Simulation summary

amorphous HfO₂ with 6.7 OH per 100 Å² of surface, (cyclopentadienyl)tris(dimethylamido)hafnium adsorbed on a full inhibitor layer of ethanol (bound by EtOH + OH* → C2H5O* + H2O; 5.9 per nm²), 1.19 nm² cell by optB88-vdW//r2SCAN+rVV10 (remark: not checked against measurements; one patch of a glass that a learned potential made) → molecular adsorption energy (negative if bound) -1.06 eV
ZnInGaO4 (space group R3m), K on Zn's site by hybrid DFT (HSE06) (remark: a lower state may be missing; not checked against measurements) → emission width at 300 K (electron capture at charge 0) 0.65 eV
clean (100)-oriented TiN surface, bis(cyclopentadienyl)ruthenium adsorbed on a full inhibitor layer of trimethoxy(propyl)silane (bound by Si(nPr)(OMe)3 → SiC5H13O2* + CH3O*; 1.7 per nm²), 1.78 nm² cell, gas at 10 Pa by transition-state theory on rev-vdW-DF2//r2SCAN+rVV10 (remark: not checked against measurements; with estimated vibrations) → log10 of the equilibrium fractional coverage by the intact molecule, ignoring reactions (250 °C) -9.7
reaction Mo(PhEt)2* → Mo(cyclo[C(CHCH3)CHCHCHCHCH])(PhEt)* + H* on Mo(110) precovered with 4.6 CN per nm², 1.75 nm² cell, PhEt: ethylbenzene by harmonic transition-state theory on RPBE//rev-vdW-DF2 (remark: any barrier to entering the layer is left out) → log10 of the reaction probability per collision from the gas (300 °C, if the layer doesn't block it) -20.7
the gas-phase ion-pair formation e⁻ + ZnH(OtBu) → Zn(OtBu)⁺ + H⁻ + e⁻ by r2SCAN-D4//ωB97X-D3(BJ) (remark: not checked against measurements) → thermochemical threshold energy at 0 K 10.71 eV
hexagonal rhenium (space group P6₃/mmc), Ni solute atom at an Re lattice site near the I2 SF on (0001) by DFT (r2SCAN) (remark: not checked against measurements) → segregation energy (on the site nearest the fault plane, negative if bound) 0.155 eV, segregation energy (on the lowest site near the fault, negative if bound) 0.021 eV
hexagonal Ni₃SrGe₂ (space group P6₃/mmc), r2SCAN structure by LAK + Boltzmann transport with a constant mean free path (remark: the same calculation in r2SCAN missed its lab check; so anisotropic that a polycrystal's value can lie far from the mean) → apparent carrier density from the size of the mean Hall coefficient at 295 K 2.09 ×10²² cm⁻³, Hall mobility at 295 K per nm of mean free path 2.27 cm²/(V s)
charge-compensated Ca-doped tetragonal Hf₀.₅Zr₀.₅O₂ (P42/nmc) with Ca on 3.12% of cation sites and vacancies on 1.56% of O sites, clamped to the polar phase's (111) plane at -2% biaxial strain, in its own lowest orientation, one quasi-random Zr16Hf15CaO63 cell by r2SCAN+rVV10 (remark: the tetragonal cell is distorted, and is tetragonal only on average) → mean Born effective charge of Ca 2.53 e, mean Born effective charge of Hf 5.22 e, mean Born effective charge of Zr 5.36 e, mean Born effective charge of O -2.64 e
fluorinated α-Al2O3(0001), with 15.3 F per nm², ligand transfer F* + Si(CH3)3(NMe2) → NMe2* + SiF(CH3)3, which hands NMe2 to a top Al atom (originally bonded to 3 O and 3 F), 1.37 nm² cell by rev-vdW-DF2//r2SCAN+rVV10 (remark: not checked against measurements; a surface atom is also pulled from its site) → reaction energy (from the separated reactants to the adsorbed products, before desorption) 1.33 eV
reaction Al(CH3CH(CH2)CH3)2(Me-amd)* → Al(CH3CH(CH2)CH3)(Me-amd)* + CH3CH(CH2)CH3* on Al-terminated RuAl(100), Me-amd: N,N'-dimethylacetamidinate by RPBE//rev-vdW-DF2 → energy of the transition state relative to the gas-phase reactant 0.72 eV
4H-silicon carbide (space group P6₃mc), pair made of a P substitutional on Si and a vacancy on the Si sublattice (P_Si–V_Si), 4H polytype, charge -2, spin 1/2, on the hexagonal site of Si and the quasi-cubic site of Si, about C1 symmetry, nucleus: C with 4 Si at 1.88 to 1.90 Å, 2.92 Å from the atom with the most spin by r2SCAN on HSE06 geometries (remark: in a test radical the isotropic part was over 25% off the all-electron value) → isotropic ¹³C hyperfine coupling a 19.4 MHz, axial ¹³C hyperfine coupling b (A∥ = a + 2b) 5.90 MHz
the reaction Ni(dmap)2* + H* → Ni(dmap)* + Hdmap* on Ni-terminated δ-Ni2Si(100) (axes b < a < c), Hdmap: 1-dimethylamino-2-propanol, dmap: 1-dimethylamino-2-propoxide by harmonic transition-state theory on RPBE//rev-vdW-DF2 (remark: a lower path, on which other bonds change too, may exist; only an estimate, as no saddle converged) → log10 of the forward rate constant in s⁻¹ (200 °C, per site at unit coverages) 3.4, log10 of the forward rate constant in s⁻¹ (300 °C, per site at unit coverages) 5.2, log10 of the forward rate constant in s⁻¹ (400 °C, per site at unit coverages) 6.4, log10 of the backward rate constant in s⁻¹ (300 °C, per site at unit coverages) -8.7
the aqueous cleavage of the Si-O bond of SiH2(OSiH3)-OSiH3 (a cluster model of hydrogen silsesquioxane) by OH⁻, 3 further explicit waters, etchant at 1 mol/L, associative path by PBE0-D3(BJ)/SMD//B3LYP-D4 (remark: this method missed its lab check) → Gibbs energy of the reactant complex relative to the separated reactants (25 °C) 37.7 kJ/mol, Gibbs energy of the first transition state relative to the separated reactants (Si-O forms and H transfer, 25 °C) 42.4 kJ/mol, Gibbs energy of the intermediate relative to the separated reactants (adduct, 25 °C) 4.7 kJ/mol, Gibbs energy of the second transition state relative to the separated reactants (Si-O breaks, 25 °C) 19.7 kJ/mol, Gibbs energy of the product complex relative to the separated reactants (25 °C) -10.5 kJ/mol
the gas-phase dissociative ionization e⁻ + RuH(PF3)3 → RuH(PF3)2⁺ + PF3 + 2 e⁻ by PBE0-D3(BJ)//ωB97X-D3(BJ) (remark: not checked against measurements) → thermochemical threshold energy at 0 K 8.88 eV
H-terminated Si(111) (one H per surface Si atom), band of the C-H stretch of CH2 bonded to C and N (the higher in wavenumber of 2 such; 3 modes per cell) at the reacting site after the step Si-H* + Hf(NEtMe)4 → Si-Hf(NEtMe)3* + HNEtMe, 1.2 nm² cell by rev-vdW-DF2 (remark: the product may have lower forms) → mean length of the stretching bonds 1.103 Å
short-circuited Cr(001)/BaTiO₃(001)/Cr(001) capacitor with a tetragonal P4mm film, 16 cation planes thick, ending in TiO2 below and BaO above, bcc Cr strained to fit the film, single domain, polarized away from the top interface, reached by spontaneous reversal from the opposite polarity by r2SCAN+rVV10 (remark: not checked against measurements; carriers spilled into the film in r2SCAN+rVV10, so barriers and fields reflect a pinned band edge, not the interface) → out-of-plane electric field in the film (negative if it opposes the polarization) 1.7 MV/cm
Ti-doped m-ZrO₂ (P21/c), 6.25 cat% Ti, clamped to the polar phase's (001) plane at +2% biaxial strain, in its own lowest orientation, one quasi-random Zr30Ti2O64 cell by DFT (r2SCAN) (remark: not checked against measurements) → shortest edge of the pseudocubic cell 5.143 Å, middle edge of the pseudocubic cell 5.154 Å, longest edge of the pseudocubic cell 5.394 Å
Ni at the Rh(111)/α-Al₂O₃(0001) coincidence interface with Al-terminated α-Al₂O₃, one solute atom per 0.75 nm², matched at 3:1 surface cells, rotated by 30°, Al2O3 strained by -2.2% and -2.2% by DFT (r2SCAN) (remark: this method missed its lab check; an idealized interface, with no sites tried inside the Al2O3; the cell's two interfaces act on each other across the thin layer; the host has moments that may be an artifact) → Rice-Wang change in the work of separation per solute atom (negative if embrittling) (solute on the Rh fracture surface) 0.04 eV, change in the work of separation per area (solute on the Rh fracture surface) 0.01 J/m²
alpha-silicon nitride, Pt interstitial (Ptᵢ), in the growth that favours it most, with chemical potentials relative to the elements of -0.36 eV for Pt by r2SCAN with HSE06 band edges (remark: a lower state may be missing; not checked against measurements) → formation energy with Fermi level at valence band top (charge +1) 2.48 eV, formation energy with Fermi level at valence band top (charge 0) 4.72 eV, formation energy with Fermi level at valence band top (charge -1) 9.11 eV, formation energy with Fermi level at valence band top (charge -2) 13.65 eV, formation energy with Fermi level at valence band top (charge -3) 19.95 eV, formation energy with Fermi level in mid gap 4.72 eV
gas-phase ligand exchange Rh(hfac)(CO)2 + AlH3 → RhH(CO)2 + AlH2(hfac), hfac: hexafluoroacetylacetonate by r2SCAN-D4//ωB97X-D3(BJ) (remark: not checked against measurements) → transition-state enthalpy at 298 K (relative to the separated reactants, singlet path, step 2 of 2) -122.8 kJ/mol
adsorbed HCN on the Si-terminated (011) facet of PtSi (axes chosen so that b < a < c) by detailed balance with unit sticking on rev-vdW-DF2 (remark: this method missed its lab check on binding energies) → log10 of the desorption rate constant in s⁻¹ (200 °C) 5.0, log10 of the desorption rate constant in s⁻¹ (300 °C) 7.0, log10 of the desorption rate constant in s⁻¹ (400 °C) 8.4
an isolated pair of neutral Br and Rb atoms, lowest electronic state found, head-on collision, by centre-of-mass energy by scalar-relativistic r2SCAN (remark: not checked against measurements) → distance of closest approach (at 1 eV) 2.072 Å, distance of closest approach (at 3 eV) 1.979 Å, distance of closest approach (at 10 eV) 1.774 Å, distance of closest approach (at 30 eV) 1.486 Å, distance of closest approach (at 100 eV) 1.149 Å, distance of closest approach (at 300 eV) 0.868 Å
gas-phase dissociative ionization e⁻ + SiH3(OEt) → SiH2(OEt) + H⁺ + 2 e⁻ by r2SCAN-D4//ωB97X-D3(BJ) (remark: not checked against measurements) → thermochemical threshold energy at 0 K 17.33 eV
transfer of one CH₃CH(CH₂)CH₃ ligand from adsorbed Al(CH₃CH(CH₂)CH₃)2 to the Al/Rh-terminated RhAl(110) surface to leave adsorbed Al(CH₃CH(CH₂)CH₃) by RPBE//rev-vdW-DF2 → activation barrier from the adsorbed reactant 0.30 eV
O interstitial in amorphous In-Ga-Zn-O (In:Ga:Zn = 4:2:3), at a site where it rests at charge 0 as a peroxide ion, with O bonded to Ga at 1.96 Å, Zn at 2.07 Å, and O bonded to Zn at 2.19 Å, In at 2.29 Å, In at 2.37 Å, Fermi level at the conduction band minimum, against ½O2 by HISS (remark: a learned potential made the glass; not checked against measurements, and a related check on crystals missed; one site in one model) → formation energy (charge 0) 0.70 eV, formation energy (charge -2) -0.94 eV
amorphous WO3 with 4.1 OH per nm² (a model of tungsten's native oxide), reaction MoOF4 → MoOF3* + F*, 1.46 nm² cell by optB88-vdW//r2SCAN+rVV10 (remark: not checked against measurements; one patch of a glass that a learned potential made; other bonds change too) → reaction energy (from the separated reactants to the adsorbed products) -0.81 eV
isolated tungsten adatom on the (0001) surface of ruthenium subjected to 3% tensile biaxial strain by transition-state theory on RPBE with r2SCAN+rVV10's prefactor (remark: not checked against measurements) → rate per path of hopping in the easiest direction (25 °C) 690 s⁻¹, rate per path of hopping in the easiest direction (100 °C) 57000 s⁻¹, rate per path of hopping in the easiest direction (250 °C) 8.6e+06 s⁻¹, rate per path of hopping in the easiest direction (400 °C) 1.4e+08 s⁻¹
In-Ga-Zn oxide (amorphous, 2:1:2 metal atomic ratio), Ga atom (neighbours O at 1.89, 1.90 and 1.91 Å; nearest metal Zn at 3.02 Å; 1.78 Å from the defect) with the most spin in its sphere at an O vacancy (charge +1; the missing O was bonded to 3 In and 1 Ga; nearest metals Ga at 1.8 Å, In at 2.4 Å, In at 2.4 Å, In at 2.5 Å and Ga at 3.6 Å) by LAK on r2SCAN geometries (remark: not checked against measurements; a learned potential made the glass; the isotropic part lacks core polarization; this form is never the stable one in HSE06) → isotropic ⁶⁹Ga hyperfine coupling 2422 MHz, principal ⁶⁹Ga hyperfine value (smallest in size) 2346 MHz, principal ⁶⁹Ga hyperfine value (middle in size) 2348 MHz, principal ⁶⁹Ga hyperfine value (largest in size) 2573 MHz
ZnMe2 adsorbed on bare Ge(100), with buckled dimers (p(2×2)), coverage 0.78 per nm², reacted: split into ZnCH3 (on Ge) and CH3 (on Ge), 1 Zn-C bond opened by ωB97M-V//r2SCAN+rVV10 (remark: the same calculation in r2SCAN+rVV10 missed its lab check; other products may be lower) → reactive adsorption energy from the gas (negative if exothermic) -2.09 eV
HfO₂ in the tetragonal P42/nmc phase with 6.25% cerium substitution on the cation sublattice, clamped to the polar phase's (001) plane at 0% biaxial strain, in its own lowest orientation, one quasi-random Hf30Ce2O64 cell by HSE06 on r2SCAN+rVV10 geometries (remark: not checked against measurements) → theoretical band gap (counting any defect levels) 4.2 eV
cerium-doped Hf₀.₅Zr₀.₅O₂ in the polar Pca2_1 phase, Ce on 6.25% of cation sites, (111) film at +3% biaxial strain, one quasi-random Hf15Zr15Ce2O64 cell, single domain, axis 1 the long one and 3 along the polarization as counted from fluorite by r2SCAN+rVV10 (remark: not checked against measurements) → piezoelectric constant d33,f of a clamped film (along its normal) -0.57 pm/V
In-Ga-Zn oxide (amorphous, 2:3:1 metal atomic ratio), O atom (neighbours Ga at 1.85 Å (which has 5 O), Zn at 2.01 Å (5 O), In at 2.20 Å (5 O), In at 2.26 Å (6 O); 2.84 Å from the defect) at an O vacancy (charge +1; the missing O was bonded to 2 In and 2 Ga; nearest metals Ga at 1.9 Å, In at 2.0 Å, In at 2.6 Å, Ga at 2.7 Å and Zn at 3.0 Å) by LAK on r2SCAN geometries (remark: a learned potential made the glass; this form is never the stable one in HSE06) → net s spin on the atom (in its PAW sphere) 0.005 electrons, net p spin on the atom (in its PAW sphere) 0.057 electrons